Calculated properties

PBEsol gives Ge2S4SeSn4Te (space group Cm) a mean atomic volume of 23.8 A^3/atom.
r2SCAN gives a neutral Hf vacancy (site 1 of 2) in C5Hf6O (space group C2/m) (supercell of 36 atoms) an average outward breathing displacement of the defect's nearest neighbours of 0.110 Å and a maximum atomic displacement in the host lattice of 0.131 Å.
HISS+SOC gives hexagonal NiO3Sr (space group P6_3/mmc) a mean atomic volume of 11.7 A^3/atom.
r2SCAN gives Cl6CsInPb (space group P312) a ΔEf of -1.61 eV atom⁻¹.
PBEsol gives the (001) face of C4Ti2V3 (space group C2/m) (6.3 Å thick film) an electronic density of states near the Fermi level (within about 0.2 eV) of 0.755 states/eV per atom.
LDA gives the (11-20) face of AsGa3InSb3 (space group R3m) (6.5 Å thick film) an E_vac − E_CBM of 4.63 eV.
HSE06 predicts that the (100) surface of matlockite-type BaFI (space group P4/nmm) (4.6 Å film) has an ionization potential of 7.11 eV.
optB88-vdW gives the (11-20) face of GeLaRh (space group P6_3/mmc) (6.4 Å thick film) (remark: doubtful: it includes the strain energy of another functional's geometry) a surface energy per unit area of 1.35 J m⁻².
PBEsol predicts that a neutral Al-on-Sb antisite (next to 2 Ga and 2 In) in AlGa2InSb4 (space group P-4m2) (32-atom simulation cell, with respect to the elemental phases) has a defect formation energy of 1.43 eV.
PBEsol predicts that the (010) face of ScZn2Zr (space group Cmcm) (14.0 Å thick film) has an electronic density of states near the Fermi level (within about 0.2 eV) of 0.913 states/eV per atom.
r2SCAN predicts that the (11-20) face of AuCsF6 (space group R-3m) (16.1 Å thick film) has a surface energy per unit area of 0.09 J m⁻².
HISS predicts that Bi substituting for Nb (site 1 of 2) in HfZrNb2N4 (space group P3m1) (1 in 8) has an electronic density of states near the Fermi level (within about 0.4 eV) of 0.153 states/eV per atom.